reaction Al(iPr-amd)* → Al* + iPr-amd* on Al/Cu-terminated θ-CuAl2(101), iPr-amd: N,N'-diisopropylacetamidinate
functional: optB88-vdW//rev-vdW-DF2
remark: the same calculation in rev-vdW-DF2 missed its lab check; the saddle has no imaginary mode on a rigid slab; the surface itself rearranges
barrier height from the adsorbed reactant to the transition state: 0.54 eV

reaction CH<sub>3</sub>OH* → CH<sub>3</sub>O* + H* on Ru(10-15) precovered with 2.2 TMM per nm², 1.35 nm² cell, tmm: trimethylenemethane
functional: optB88-vdW//rev-vdW-DF2
remark: the same calculation in rev-vdW-DF2 missed its lab check on clean surfaces' barriers; the layer rearranges into a lower form than its reference; the layer has a lower arrangement that the search missed; counts from the reactant's rearranged layer; the top may be too high, as its layer is in a higher form than the reactant's; the search may have missed a lower arrangement of the layer
barrier height from the adsorbed reactant to the transition state: 0.47 eV
E<sub>a</sub>,rev (from separately adsorbed products): 1.36 eV

reaction AlH3(N(CH3)3)* → AlH2(N(CH3)3)* + H* on Al/Rh-terminated RhAl(110) precovered with 3.0 PF3 per nm², lateral cell area: 1.01 nm²
functional: optB88-vdW//rev-vdW-DF2
remark: the same calculation in rev-vdW-DF2 missed its lab check on clean surfaces' barriers
barrier height from the adsorbed reactant to the transition state: 0.07 eV
E<sub>TS</sub> relative to the gas-phase reactant: -2.88 eV
change in transition-state energy from the clean surface, with both energies relative to the gas: 0.06 eV

elementary step Ir(CH<sub>2</sub>CHCH<sub>2</sub>)<sub>3</sub>* → Ir(CH<sub>2</sub>CHCH<sub>2</sub>)<sub>2</sub>* + CH<sub>2</sub>CHCH<sub>2</sub>* over Ir(111) in the presence of 3.7 preadsorbed NH species per nm², lateral cell area: 1.61 nm²
functional: RPBE//rev-vdW-DF2
remark: the layer rearranges into a lower form than its reference; counts from the reactant's rearranged layer; the top may be too high, as its layer is in a higher form than the reactant's; the search may have missed a lower arrangement of the layer; DFT didn't follow the whole path; the saddle is mainly another motion than the bond's breaking; the reactant is unbound in this method, so this means little
barrier height from the adsorbed reactant to the transition state: 1.03 eV

*SiH<sub>2</sub>Br<sub>2</sub> → *SiHBr<sub>2</sub> + *H over W(110)
functional: RPBE//rev-vdW-DF2
remark: it probably has a faster way to split; the saddle is mainly another motion than the bond's breaking; further bonds break past the saddle
barrier height from the adsorbed reactant to the transition state: 0.27 eV
E<sub>TS</sub> relative to the gas-phase reactant: -1.56 eV

AlH(CH<sub>3</sub>)I(ads) → AlHI(ads) + CH<sub>3</sub>(ads) on η2-phase CuAl(001), Al/Cu-terminated, Miller indices referred to axes b < c < a
functional: rev-vdW-DF2
remark: this method missed its lab check
barrier height from the adsorbed reactant to the transition state: 0.79 eV
E<sub>TS</sub> relative to the gas-phase reactant: -1.40 eV

*HCOOH → *HCOO + *H over Rh(100)
functional: optB88-vdW//rev-vdW-DF2
remark: the same calculation in rev-vdW-DF2 missed its lab check
barrier height from the adsorbed reactant to the transition state: 0.41 eV
E<sub>TS</sub> relative to the gas-phase reactant: -0.42 eV

reaction Ni(tmeda)Cl2* → Ni(tmeda)Cl* + Cl* on Ni/Si-terminated NiSi(111) precovered with 2.6 N(CH3)2 per nm², 1.54 nm² cell, tmeda: tetramethylethylenediamine
functional: r2SCAN+rVV10//rev-vdW-DF2
remark: the same calculation in rev-vdW-DF2 missed its lab check on clean surfaces' barriers; an adsorbed state may be short-lived; the barrier may be too high, as the path starts above the reactants' lowest state; may be bound too weakly, as this method favours another spin
barrier height from the adsorbed reactant to the transition state: 0.26 eV